Computed values

We ran r²SCAN on NbTi3N4 (niobium titanium nitride) (Pmmm) and found that its density is 6.186 g/cm³, its mean distance to the nearest neighbour is 2.116 Å, its lattice constant a is 3.020 Å, its lattice constant b is 4.288 Å, its lattice constant c is 6.065 Å and its mean distance from the Nb site to its 6 nearest neighbours is 2.172 Å.